Simulation summary

gaseous Ga(OMe)3, name: trimethoxogallium
functional: r²SCAN-D4//ωB97X-D3(BJ)
remark: not checked against measurements
ionization energy without geometry relaxation: 9.21 eV
adiabatic ionisation potential (AIP) for forming the rearranged cation: 8.74 eV
adiabatic electron affinity (AEA): 0.89 eV
vertical detachment energy of the anion: 1.92 eV

a single Cu adatom on W(110) with Mg in a quarter of its top layer
functional: transition-state theory on r²SCAN+rVV10
remark: not checked against measurements; the added element's arrangement is assumed
jump rate per path along the easiest diffusion direction at 25 °C: 0.030 s⁻¹
jump rate per path along the easiest diffusion direction at 100 °C: 21 s⁻¹
jump rate per path along the easiest diffusion direction at 250 °C: 35000 s⁻¹
jump rate per path along the easiest diffusion direction at 400 °C: 2.2e+06 s⁻¹

low quartz (silicon dioxide), potassium interstitial, energetically preferred configuration in each charge state
functional: DD-r²SCAN
remark: a doubtful state; depends on the cell's size; not checked against measurements
defect relaxation volume in charge state -1 at EF = E_VBM: 59.9 Å^3
relaxation volume (charge state -1, electron reservoir at the CBM): 39.2 Å^3
∂E^f/∂ε_biax, (001) plane, tensile ε > 0, q = -1, EF = VBM: -288 meV/%
dE_f/dε for uniaxial stress ∥ [100] (ε > 0 in tension, q = -1, EF = E_VBM, min. over orientations): -185 meV/%
max. dE_f/dε over orientations (uniaxial stress ∥ [100], tensile ε > 0, q = -1, EF = E_VBM): -66 meV/%

the reaction Ni(Me-amd)2* → Ni(CH3NC(CH2)NCH3)(Me-amd)* + H* on Si-terminated NiSi2(111), Me-amd: N,N'-dimethylacetamidinate
functional: harmonic transition-state theory on r²SCAN+rVV10//rev-vdW-DF2
remark: the same calculation in rev-vdW-DF2 missed its lab check on barriers
log10(kf/s⁻¹) at 200 °C: 3.5
log10(kf/s⁻¹) at 300 °C: 5.0
log10(kf/s⁻¹) at 400 °C: 6.0
log10(k_rev/s⁻¹) at 300 °C, per site at unit coverages: 4.9
reactive sticking coefficient at 300 °C (log10): 0.0

the gas-phase dissociative electron attachment e⁻ + AgCl(NH3) → Ag(NH3) + Cl⁻
functional: B2GP-PLYP-D3(BJ)//ωB97X-D3(BJ)
remark: not checked against measurements
thermodynamic energy threshold E_thr at 0 K: 0.64 eV

fluorinated monoclinic HfO2(-111), with 18.3 F per nm², reaction Hf* + 4 F* + HCl(g) → Hf vacancy + HfF3Cl(g) + HF(g) at a top Hf atom (originally bonded to already come out onto the surface, 6.3 Å from its site, and has 6 F), in a rebuilt form of the surface, 1.31 nm² cell
functional: HSE06-D3(BJ)//r²SCAN+rVV10
remark: r2SCAN+rVV10 missed its lab check on which materials etch; the surface has many rebuilt forms, and lower ones may exist; the surface is metastable, as it has a lower form
ΔE_rxn per atom removed (overall reaction): 2.76 eV

the gas-phase dissociation SH(OiPr) → S(OiPr) + H
functional: B2GP-PLYP-D3(BJ)//ωB97X-D3(BJ)
remark: not checked against measurements
bond dissociation energy at 0 K: 3.10 eV

indium(III) antimonide, nickel at the indium position
functional: HSE06 hybrid DFT
remark: this charge state isn't settled
closest nickel–antimony distance, charge state -1: 2.60 Å
off-center displacement of Ni (charge state -1): 0.07 Å

gaseous RuI2(CO)3, name: tricarbonyldiiodoruthenium
functional: ωB97M-V without VV10//ωB97X-D3(BJ)
remark: not checked against measurements
mean static electronic polarizability ⟨α⟩: 23.7 Å^3

Ga-Zn-O in the amorphous phase (Ga:Zn at. ratio 5:1), Ga atom (bonded to 4 O; 3.75 Å from the defect) at an O vacancy holding two H (charge +2; as one H on metal and a hydroxyl; the missing O was bonded to 3 Ga; nearest metals Ga at 1.8 Å, Ga at 1.9 Å, Ga at 2.2 Å, Ga at 3.4 Å and Ga at 3.7 Å)
functional: HSE06 on r²SCAN geometries
remark: such values missed their lab check; a learned potential made the glass
⁷¹Ga QCC (C_Q): -18.9 MHz

In (single atom) / pristine free-standing graphene
functional: r²SCAN+rVV10
remark: not checked against measurements
through-plane migration barrier across the sheet from the landing site: 11.90 eV

one added water molecule (whole or as two hydroxyls) in amorphous In-Ga-Zn oxide (In:Ga:Zn = 4:2:3), Fermi level at the conduction band minimum, against water vapour
functional: HSE06 (relaxed in HSE06)
remark: a learned potential made the glass; not checked against measurements, and a related check on crystals missed; without dispersion
standard deviation over sites beside voids of the formation energy (charge 0, as two hydroxyls): 0.33 eV
standard deviation over sites beside voids of the formation energy (charge 0, as a whole molecule): 0.20 eV

amorphous 10:1:1 indium-gallium-zinc oxide, In atom (bonded to 6 O; 3.62 Å from the defect) at interstitial H (charge -1; as a hydroxyl; nearest metals In at 2.6 Å, Ga at 2.7 Å, In at 2.7 Å, In at 3.1 Å and Zn at 3.2 Å)
functional: HSE06 on r²SCAN geometries
remark: such values missed their lab check, which had only other elements; a learned potential made the glass; metals trap two of the electrons, and in HSE06 such forms are almost never as stable as charge +1; includes a lasting rearrangement of the glass
nuclear quadrupole interaction constant C_Q(¹¹⁵In): -104 MHz

gas-phase dissociative ionization e⁻ + Si(NMe2)(OMe)2 → Si(NMe2)(OMe)⁺ + OCH3 + 2 e⁻
functional: PBE0-D3(BJ)//ωB97X-D3(BJ)
remark: not checked against measurements
thermodynamic energy threshold E_thr at 0 K: 10.61 eV

MeNH2 adsorbed on Si(100)-(2×1), with one H on each dimer atom, coverage 0.85 per nm², intact
functional: rev-vdW-DF2//r²SCAN+rVV10
remark: not checked against measurements
adsorption energy, defined as E(adsorbate/surface) − E(surface) − E(free adsorbate): -0.27 eV

CH3OH adsorbed on CO-precovered Rh(111) with 6.0 CO per nm², A = 1.01 nm²
functional: r²SCAN+rVV10//rev-vdW-DF2
remark: the same calculation in rev-vdW-DF2 missed its lab check on clean surfaces; the slab's lower magnetic state isn't used
energy of adsorption (negative = exothermic): -1.31 eV
change in adsorbate binding energy from the clean surface (positive = weakened, negative = strengthened): -0.48 eV

NH2/NH-terminated β-Si3N4(0001) (6.0 NH2/nm², 6.0 NH/nm²), etch step (*N)2(*NH)Zr(NH2) + HF(g) → (*N)2(*NH)ZrF + NH3(g) (HF replacing NH2; Zr in place of the reacting Si atom; the site also has a dative bond to *NH), in-plane cell area of 1.50 nm²
functional: r²SCAN+rVV10
remark: this method missed its lab check on barriers; a barrierless path may exist; a higher saddle may lie on the way; the saddle covers only a later part of the step; the saddle may be that of another motion
activation barrier with respect to the path's initial configuration: 0.30 eV
energy of the transition state with respect to the infinitely separated reactants: -1.71 eV
overall barrier height (greatest energy of any state above any preceding one, desorption steps included): 0.59 eV

bare (100)-oriented Si0.5Ge0.5 surface reconstructed into a p(2×2) pattern of tilted dimers, reaction Ge2H6 → GeH2* + H* + GeH3* (in which further bonds part too), supercell area of 1.22 nm²
functional: r²SCAN+rVV10
remark: one random arrangement of the alloy; other bonds change too
length of the new Ge-Ge bond in the product: 2.39 Å
length of the new Ge-Si bond in the product: 2.39 Å

SiFCH3* → SiCH3* + F* on Ru(0001)
functional: optB88-vdW//rev-vdW-DF2
remark: the same calculation in rev-vdW-DF2 missed its lab check
Ea from the adsorbed reactant: 0.84 eV

clean Ge(001) 2×1, reaction 2 Bi (top layer) → Bi2(g) + a dimer vacancy (desorption of a group V dimer) at the two atoms of one dimer (bare Bi and bare Bi), surface supercell of 2.56 nm²
functional: rev-vdW-DF2//r²SCAN+rVV10
remark: not checked against measurements; its electronic state is in doubt
ΔE to the non-interacting products (reaction energy): 4.26 eV

gas-phase dissociation n-C3F7OCF=CF2 → CF2OCFCF2 + C2F5, parent molecule: perfluoro(propyl vinyl ether)
functional: B2GP-PLYP-D3(BJ)//ωB97X-D3(BJ)
remark: not checked against measurements
bond dissociation energy at 0 K: 3.75 eV

amorphous 5:1:6 indium-gallium-zinc oxide, O atom (bonded to 2 In and 1 Zn; 3.66 Å from the defect) at an O vacancy (charge +2; the missing O was bonded to 2 In and 2 Zn; nearest metals In at 2.2 Å, Zn at 2.2 Å, Zn at 2.2 Å, In at 2.3 Å and Zn at 3.6 Å)
functional: r2SCAN meta-GGA
remark: not checked against measurements; a learned potential made the glass; includes a lasting rearrangement of the glass; without the cell's charged background, about 0.2 eV higher per unit of positive charge; with the core hole its sign may differ
O 1s BE shift (initial state only) vs. mean O BE of the defect-free film: 0.01 eV
change in the atom's initial-state O 1s binding energy on introducing the defect: 0.27 eV

gaseous Zr(SH), name: (sulfanyl)zirconium
functional: ωB97M-V//ωB97X-D3(BJ)
remark: a ground state's spin is unsure; the neutral has a lower form
energy of the optimised cation relative to the vertically ionised molecule: -0.10 eV

gas-phase dissociative ionization e⁻ + AlH(tBu) → AlH⁺ + tBu + 2 e⁻
functional: r²SCAN-D4//ωB97X-D3(BJ)
remark: not checked against measurements
thermodynamic energy threshold E_thr at 0 K: 9.48 eV

Cl on O's site in amorphous In-Ga-Zn oxide (In:Ga:Zn = 1:3:2), at an O site originally bonded to Ga at 1.79 Å, Zn at 1.94 Å, Zn at 2.10 Å, In at 2.41 Å, Fermi level at the conduction band minimum, against ½Cl2 and ½O2
functional: DD-PBE0
remark: a learned potential made the glass; not checked against measurements; one site in one model; the ion has left its site, so it's more like an interstitial near a neutral vacancy
formation energy in charge state -1: 1.56 eV

the aqueous cleavage of the Zr-O bond of Zr(OH)3-OSi(OH)3 (a cluster model of a silicate of Zr) by HF with H3O⁺, 3 further explicit waters, etchant at 1 mol/L, its parts already together, a path on which the metal first binds the new group
functional: ωB97M-V/SMD//B3LYP-D4
remark: this method missed its lab check; the metal has fewer neighbors than in many solids, so may react far more easily than its film; the metal may hold too few waters; ωB97M-V's barriers on metals are below measured ones; forms with a further bridge, which can be much lower, were left out
free energy of activation ΔG_act (25 °C, max. rise from reactants or any prior minimum): 66.1 kJ mol⁻¹
decadic logarithm of the Eyring–Polanyi rate per bond in s⁻¹ at 25 °C with the pre-formed etchant complex at 1 mol dm⁻³: 1.2

wurtzite GaN with Er on 4.17% of the cation sites, stress-free, one quasi-random Ga46Er2N48 cell, uniform polarization reversal through the layered hexagonal structure
functional: r²SCAN+rVV10
remark: not checked against measurements
barrier height for polarization switching: 455.2 meV per formula unit
ΔE between final and initial polarization states, E_final − E_initial, with dopants kept on their original sites: 0.0 meV per formula unit
Psp (half the switching charge along c): 131.4 μC cm⁻²

sublimation 1/2 Ga2(NEt2)2(tBu)2H2(s) → GaC8H20N(g), P21/c molecular crystal with 2 formula units in the primitive unit cell
functional: r²SCAN-D4//rev-vdW-DF2
remark: the same calculation in rev-vdW-DF2 missed its lab check on differences between like compounds
vibrationless sublimation energy Δ_subE at 0 K: 151.8 kJ mol⁻¹
ΔH_subl at 298 K (est., static energy less 2RT): 146.9 kJ mol⁻¹

hexagonal La2O3 (P-3m1), Zn on La's site, net spin 2 μB at charge +1 and 1 μB at charge 0
functional: HISS
remark: the same atoms are lower as another defect; such values missed their lab check
Eem^vert (e⁻ capture, initial q = +1): 3.46 eV
vertical photoionization energy for electron emission from charge state 0: 5.81 eV

aqueous cleavage of the Si-O bond of Si(SiH3)3-OH (a cluster model of silicon) by HF with H3O⁺, 3 additional explicit water molecules, 1 M preassociated etchant, direct pathway without adduct formation
functional: ωB97M-V/SMD//B3LYP-D4
remark: this method missed its lab check
relative Gibbs energy of the pre-reactive complex (25 °C, separated reactants as zero): 26.0 kJ mol⁻¹
Gibbs free energy of the transition state (Si–F formation, Si–O cleavage, 3 H transfers) relative to the separated reactants at 25 °C: 45.5 kJ mol⁻¹
product-complex free energy at 25 °C, referenced to the free reactants: 0.0 kJ mol⁻¹

amorphous InGaZnO4 of low density (5.53 g/cm³), In atom (bonded to 4 O at 2.04 to 2.11 Å), defect-free, quenched sample 6
functional: LAK on r²SCAN geometries
remark: such values missed their lab check, which had only other elements; a learned potential made the glass
nuclear quadrupole interaction constant C_Q(¹¹⁵In): -185 MHz

a free-standing (111) film of 6 cation layers cut from polar orthorhombic (Pca21) Hf0.5Zr0.5O2, polar axis c, Hf and Zr in alternate planes, bare
functional: LDA on r²SCAN+rVV10 geometries
remark: not checked against measurements
energy of the parent bulk crystal relative to the bulk monoclinic (P21/c) phase: 43.3 meV per cation
vacuum level of the positively polarized surface relative to the negatively polarized surface: -2.11 eV